DFT results

| Crystal | Symmetry | Case | Method | Remark | Result |
|---|---|---|---|---|---|
| bare ruthenium(0001) | - | reaction PhCOOH → C7H5O2* + H* (by C-H scission; PhCOOH = benzoic acid), A = 1.01 nm² per cell | RPBE//r2SCAN+rVV10 | r2SCAN+rVV10 missed its lab check on barriers | reaction barrier from the adsorbed state 0.89 eV; transition-state energy referenced to the reactants at infinite separation 0.51 eV |
| Si_Ga-H complex near the a-HfO2/a-InGa3Zn2O8 interface | - | 3.0 Å deep in a-InGa3Zn2O8, measured from interface 1 | hybrid DFT (HSE06) | one site in one model | total spin magnetic moment (q = +2) 0.00 Bohr magnetons |
| W(110) (bare) against a-Si3N4 terminated by NH2 at 4.3 per nm² and NH at 4.3 per nm² | - | initial uptake of MoCl5 after the inhibitor bis(dimethylamino)dimethylsilane (100 Pa; a full layer wherever it stays), at 10 Pa precursor | transition-state theory on optB88-vdW//r2SCAN+rVV10 (no better than guessing on published processes) | r2SCAN+rVV10 missed its lab check on sticking probabilities; first steps on ideal surfaces, not a film's selectivity; one patch of a glass that a learned potential made; the slab has a lower form; this approach missed its lab check on selectivity; uptake on Si3N4 may be too high; uptake on W(110) may be too high | log10[uptake rate on W(110) / uptake rate on Si3N4] at 250 °C 0.0; log10[uptake rate on W(110) / uptake rate on Si3N4] at 400 °C 0.0; log10[uptake rate on W(110) / uptake rate on Si3N4] at 550 °C 0.4 |
| diamond-cubic Ge | Fd-3m | C on Ge's site next to interstitial H, at the measured lattice, charge -1, C3v symmetry, local vibrational mode: the 3rd highest of 4, 2-fold degenerate | DFT (r2SCAN) | - | kinetic energy distribution (KED) fraction for the C atom in the defect 0.89; kinetic energy distribution (KED) fraction for the H atom in the defect 0.03; squared amplitude of the normalized mass-weighted eigenvector on a Ge atom 2.06 Å from the defect C, largest of 3 such values 0.03; squared amplitude of the normalized mass-weighted eigenvector on a Ge atom 2.06 Å from the defect C, 2nd largest of 3 such values 0.03; fraction of the mode's kinetic energy on a Ge atom 2.06 Å from the defect's C atom (3rd largest fraction among 3 such atoms) 0.03 |
| electron-attachment-induced fragmentation of vapor-phase SnBrI3 into SnI3⁻ and neutral Br | - | - | B2GP-PLYP-D3(BJ)//ωB97X-D3(BJ) | not checked against measurements | thermodynamic threshold (T = 0 K) -1.03 eV |
| titanium | No. 194 | Sn substituting for Ti at the I2 intrinsic stacking fault on (0001) | PBEsol on r2SCAN geometries | not checked against measurements | segregation energy at the site closest to the fault plane (negative = bound) -0.387 eV |
| amorphous In-Ga-Zn-O (In:Ga:Zn = 1:1:2) | - | Zn atom (neighbours O at 1.83, 1.85 and 1.99 Å; nearest metal Ga at 2.75 Å; 2.39 Å from the defect) at an O vacancy (charge +2; the missing O was bonded to 1 Ga and 2 Zn; nearest metals Zn at 2.4 Å, Zn at 2.5 Å, Ga at 3.0 Å, Zn at 3.6 Å and Zn at 3.6 Å) | r2SCAN ΔSCF | not checked against measurements; a learned potential made the glass; without the cell's charged background, about 0.2 eV higher per unit of positive charge | Zn 2p binding energy relative to the average for zinc in the defect-free film 0.76 eV |
| amorphous In-Ga-Zn-O (In:Ga:Zn = 1:2:1) | - | Ga atom (bonded to 4 O; 3.60 Å from the defect) at interstitial H (charge -1; as H on metal; nearest metals Zn at 1.6 Å, In at 2.2 Å, Ga at 2.2 Å, Ga at 3.3 Å and Zn at 3.6 Å) | DFT (r2SCAN) | not checked against measurements; a learned potential made the glass; usually not the lowest form at this charge; includes a lasting rearrangement of the glass; without the cell's charged background, about 0.2 eV higher per unit of positive charge; with the core hole its sign may differ | ΔEB(Ga 1s, initial state) with respect to the pristine-film Ga average 0.31 eV; ΔEB(Ga 1s, initial state) with respect to the same site in the defect-free cell 0.27 eV |
| gas-phase reaction HfCl4 + Si(NH2)3 → HfCl3 + SiCl(NH2)3 | - | second reactant: a molecular model of a K centre, which is a threefold Si with an unpaired electron; surface modeled: silicon nitride | transition-state theory with Eckart tunneling on PW6B95-D3(BJ)//ωB97X-D3(BJ) | not checked against measurements; in ωB97M-V at 300 °C it's limited by collisions, so only an upper bound; the pair has a much lower bound form, so the molecule may stay on the site instead; another of the model's groups binds in the highest saddle, which may lie too low; overstated, as the saddle lies below the reactants; the pair may be trapped as a complex; strong spin-orbit coupling is left out | log10 k at 100 °C (high-pressure limit, k in cm³ molecule⁻¹ s⁻¹) -10.2; log10 k at 200 °C (high-pressure limit, k in cm³ molecule⁻¹ s⁻¹) -10.0; log10 k at 300 °C (high-pressure limit, k in cm³ molecule⁻¹ s⁻¹) -10.1; log10 k at 400 °C (high-pressure limit, k in cm³ molecule⁻¹ s⁻¹) -10.5 |
| tetragonal (P42/nmc) phase of ZrO2 doped with Bi on 18.8% of cation sites, with 4.69% of the O sites vacant for charge compensation | - | σ = 0, single SQS configuration, Zr26Bi6O61 | hybrid DFT (HSE06) | not checked against measurements; the tetragonal cell is distorted, and is tetragonal only on average | short lattice constant of the pseudocubic cell 5.163 Å; second-longest pseudocubic lattice parameter 5.180 Å; longest pseudocubic lattice parameter 5.251 Å |
| amorphous In-Ga-Zn-O (In:Ga:Zn = 4:1:1) | - | In atom (bonded to 5 O and 1 H; to 6 O without the defect; 2.25 Å from the defect) at an O vacancy holding one H (charge +1; as H on metal; the missing O was bonded to 3 In and 1 Zn; nearest metals In at 2.0 Å, In at 2.2 Å, Zn at 2.3 Å, In at 2.4 Å and Zn at 3.2 Å) | DFT (r2SCAN) | not checked against measurements; a learned potential made the glass; without the cell's charged background, about 0.2 eV higher per unit of positive charge; with the core hole its sign may differ | ΔEB(In 1s, initial state) with respect to the pristine-film In average 0.57 eV; ΔEB(In 1s, initial state) with respect to the same site in the defect-free cell 0.40 eV |
| indium zinc oxide (amorphous, 1 In per 3 Zn) | - | O atom (bonded to 1 In and 2 Zn; 2.68 Å from the defect) at an O vacancy holding two H (charge +2; as one H on metal and a hydroxyl; the missing O was bonded to 1 In and 3 Zn; nearest metals Zn at 1.9 Å, Zn at 1.9 Å, In at 2.4 Å, Zn at 2.5 Å and Zn at 3.0 Å) | HSE06 on r2SCAN geometries | such values missed their lab check; a learned potential made the glass | ¹⁷O quadrupolar coupling constant C_Q 4.61 MHz |
| bare Mo(110) | - | reaction Ru(EtCp)(NC4H4) → Ru(EtCp)* + NC4H4* (Ru(EtCp)(NC4H4) = (ethylcyclopentadienyl)(pyrrolyl)ruthenium), 1.12 nm² cell, gas at 10 Pa | transition-state theory on rev-vdW-DF2//r2SCAN+rVV10 | this method missed its lab check on sticking probabilities; a higher saddle may lie on the way; the adsorbed molecule has a nearly broken bond; the product can fall back, so it assumes a further step that takes 1 s | base-10 logarithm of the per-site net rate in s⁻¹ at 150 °C, assuming no competing reactions -0.1; base-10 logarithm of the per-site net rate in s⁻¹ at 250 °C, assuming no competing reactions -0.1; base-10 logarithm of the per-site net rate in s⁻¹ at 350 °C, assuming no competing reactions 0.0; base-10 logarithm of the per-site net rate in s⁻¹ at 450 °C, assuming no competing reactions 0.0 |
| diffusion of O along the Σ11 (113)[1-10] symmetric tilt GB in fcc Cu | - | - | DFT-PBEsol | the same calculation in r2SCAN missed its lab check | Em(O_i) along [1-10] 0.76 eV; Em(O_i) along [33-2] 0.95 eV |
| tetragonal ZrO2:Si (P42/nmc, Si at 6.25% of cations) | - | Zr30Si2O64 SQS supercell, one configuration, matched to the polar phase's (001) plane at -2% biaxial strain, own lowest-energy orientation | HSE06 on r2SCAN+rVV10 geometries | not checked against measurements | HOMO offset relative to the polar Pca2_1 film, with levels aligned at the anions -0.20 eV; conduction-band offset relative to the polar Pca21 film (anion-aligned) 0.22 eV |
| moly disilicide | No. 139 | nitrogen atoms inserted at random interstitial positions, defect-to-lattice-site ratio 12.2:100 | DFT-PBEsol | not fully relaxed | r.m.s. atomic displacement √⟨u²⟩ relative to the lattice sites 0.26 Å; largest principal strain against the perfect crystal at equal volume (in any cell, uncertain by up to 2 points) 2.8 %; mean number of silicon neighbours around an interstitial 2.6; mean number of molybdenum neighbours around an interstitial 1.7 |